DFT results

When Mg2Cd3Se5 (space group I-4m2) is calculated with r²SCAN+rVV10 and r²SCAN, the C11 is 78.7 GPa, the C12 is 33.1 GPa, the C13 is 46.9 GPa, the C33 is 62.6 GPa, the C44 is 22.7 GPa and the C66 is 8.8 GPa.

When hole carriers in cubic perovskite RbHgF3 is calculated with HSE06+SOC, the Seebeck coefficient at 900 K and a carrier concentration of 1e+18 cm⁻³ is 764 μV K⁻¹, the Seebeck coefficient at 900 K and a carrier concentration of 1e+19 cm⁻³ is 566 μV K⁻¹, the Seebeck coefficient at 900 K and a carrier concentration of 1e+20 cm⁻³ is 367 μV K⁻¹ and the Seebeck coefficient at 900 K and a carrier concentration of 1e+21 cm⁻³ is 169 μV K⁻¹.

We ran r²SCAN and HSE06 on MnGa2S4 (space group I-4) and found that its maximum polar-mode LO frequency ω_LO is 388 cm^-1.

When AsP5 (space group Cm) (absolute temperature 600 K) is calculated with r²SCAN+rVV10, the phonon frequency at which cumulative κ_lat reaches 50% of the total is 77 cm^-1 and the phonon frequency at which cumulative κ_lat reaches 90% of the total is 180 cm^-1.

We ran r²SCAN+rVV10 on chromium thiophosphate (space group P-1) (absolute temperature 600 K) and found that its phonon frequency at which cumulative κ_lat reaches 50% of the total is 53 cm^-1 and its phonon frequency at which cumulative κ_lat reaches 90% of the total is 198 cm^-1.

When Ba3Bi2O6 (space group I4/mmm) is calculated with DFT-r2SCAN, the static dielectric constant κ is 78.0.

In the lab, La2Si2O7 (phase not stated) shows a refractive index of 1.762 (at 589 nm, greatest principal value). We ran DFT-r2SCAN on G-La2Si2O7 (space group P21/c) and found that its electronic dielectric constant is 3.22, its lattice contribution to the static dielectric constant is 10.1, its optical index n is 1.80, its optical birefringence is 0.007, its reflectance R (hν < E_g) is 0.081 and its electronic dipole polarizability is 16.0 Å³ per formula unit.

We ran DFT-r2SCAN on Y2Ag2SeS3 (space group Cm) (remark: signs depend on the cell's orientation) and found that its piezoelectric stress coefficient e31 is 0.34 C m⁻², its piezoelectric stress coefficient e32 is -0.28 C m⁻², its piezoelectric stress coefficient e33 is 0.04 C m⁻² and its piezoelectric stress coefficient e35 is -0.01 C m⁻².